DFT results

Cs2NaLuCl6 double perovskite
functional: GGA-PBEsol
calculated minimum direct band gap: 5.137 eV

Ga2AlSb3 [P63mc, No. 186]
functional: LAK
remark: doubtful: it includes the strain energy of another functional's geometry
energy difference ΔE with respect to the P3m1 arrangement having 17% dissimilar-atom pairs: 0.572 meV/atom

HfPtSn [F-43m]
functional: r²SCAN
conduction-band effective mass: 0.76 m_e

SnSi4CGe4 [R3m], at 3 GPa
functional: GFN1-xTB (tight binding)
near-Fermi-level density of states (DOS, window half-width ≈ 0.2 eV): 0.119 states/eV per atom

WMoO6 [P4/mmm, No. 123]
functional: GGA-PBE
lattice constant a: 3.821 angstrom
unit-cell parameter c: 7.642 angstrom
D_calc: 5.593 g/cm3
average nearest-neighbor distance: 1.909 angstrom

WMoS3Te [P3m1], -0.8% biaxial strain in the (0001) plane
functional: MACE-MPA-0+D3(BJ) (machine-learned potential)
volume per atom: 18.8 Å3/atom

B6P5As [Cm, No. 8]
functional: r²SCAN
E_f: -0.42 eV/atom

Ti2Rh [I4/mcm, No. 140]
functional: r²SCAN
D_calc: 6.656 g/cm3
average nearest-neighbor distance: 2.625 angstrom
lattice constant a: 6.038 angstrom
unit-cell parameter c: 5.437 angstrom
average of the 15 shortest interatomic distances from the Ti site: 3.051 angstrom
measured: Ti2Rh (phase not stated): density = 6.76 g/cm³

CdHgSeTe [R3m, No. 160]
functional: PBE+D3(BJ)
softest optical mode frequency at q = 0 (negative if unstable): 20.34 1/cm

Ta3Ge4Si2 [C222, No. 21], -2% uniaxial strain along [001]
functional: PET-MAD-S 1.6 (machine-learned potential)
elastic strain energy: 6.933 meV/atom
longitudinal stress in uniaxial tension (+) or compression (−): -7.370 GPa

Ru2TaSn [Fm-3m], on the lattice of Ru2FeSn
functional: r²SCAN
near-Fermi-level density of states (DOS, window half-width ≈ 0.2 eV): 1.003 states/eV per atom
mean carrier speed at the Fermi energy: 2.441 10⁵ m/s
elastic stiffness coefficient c11: 269.2 GPa
elastic stiffness coefficient c12: 371.6 GPa
elastic stiffness coefficient c44: 118.0 GPa

SnCSi2O8 [P3m1], at 6 GPa
functional: PET-OMat-S (machine-learned potential)
volume per atom: 17.0 Å3/atom

Ge3Si5C4 [Pm], +1.6% biaxial strain in the (100) plane, other dimensions held
functional: r²SCAN
remark: doubtful
elastic strain energy: 5.917 meV/atom

BiScSe2Te [R3m, No. 160], on the lattice of BiGaSe2Te
functional: PBE+D3(BJ)
calculated bandgap energy: 0.56 eV

Pb2ZrSnO6 [P4/mmm, No. 123]
functional: r²SCAN
conduction-band effective mass: 0.30 m_e

PtNiSi2 [Pmn21], +1% uniaxial strain along [100]
functional: GGA-PBEsol
lattice constant a: 3.532 angstrom
b-axis length: 5.317 angstrom
unit-cell parameter c: 5.739 angstrom
D_calc: 9.550 g/cm3
average nearest-neighbor distance: 2.347 angstrom
d_min(Ni–first shell): 2.352 angstrom

CoPd [P-6m2]
functional: GGA-PBE
near-Fermi-level density of states (DOS, window half-width ≈ 0.2 eV): 1.050 states/eV per atom
mean carrier speed at the Fermi energy: 3.256 10⁵ m/s
spin polarisation of the electronic states near the Fermi level: -74.68 %
largest local magnetic moment (spin contribution): 1.919 Bohr magnetons
measured: CoPd (phase not stated): ordered moment = 2 μB (for Co, neutron diffraction)

MoN [P63/mmc, No. 194], +0.8% biaxial strain in the (0001) plane
functional: GGA-PBE
lattice constant a: 2.881 angstrom
unit-cell parameter c: 11.34 angstrom
D_calc: 8.960 g/cm3
average nearest-neighbor distance: 2.170 angstrom
d_min(N–first shell): 2.155 angstrom
distance from N to its farthest first-shell neighbor: 2.216 angstrom
measured: unstrained MoN (hexagonal): density = 9.2 g/cm³ (298 K)

Co2Cu [P-3m1], +2% biaxial strain in the (0001) plane
functional: GGA-PBEsol
out-of-plane strain ε⊥ for the (0001) orientation: -1.109 %

NaBiS2 [R-3m, No. 166], +0.8% biaxial strain in the (0001) plane
functional: GGA-PBEsol
softest optical mode frequency at q = 0 (negative if unstable): 88.57 1/cm
mean electronic dielectric constant ε∞: 8.690
static refractive index n(0) averaged over directions: 2.948

HfAlC2 [R-3m, No. 166]
functional: r²SCAN
D_calc: 8.511 g/cm3
average nearest-neighbor distance: 2.225 angstrom
lattice constant a: 3.215 angstrom
unit-cell parameter c: 15.00 angstrom
average of the 6 shortest interatomic distances from the Al site: 2.212 angstrom

HfMoPt8 [P-1], +2.4% uniaxial strain along [001]
functional: GGA-PBEsol
lattice constant a: 4.805 angstrom
b-axis length: 4.816 angstrom
unit-cell parameter c: 7.539 angstrom
D_calc: 19.70 g/cm3
average nearest-neighbor distance: 2.738 angstrom
d_min(Mo–first shell): 2.748 angstrom

BiSbSe2Te, sheet
functional: rSCAN
valence band maximum below the vacuum level: 5.82 eV

half-Heusler ScPdSb [F-43m]
functional: GGA-PBE
GH: 45.67 GPa
VRH Young's modulus: 118.9 GPa
elastic stiffness coefficient c11: 145.6 GPa
elastic stiffness coefficient c12: 76.74 GPa
elastic stiffness coefficient c44: 55.20 GPa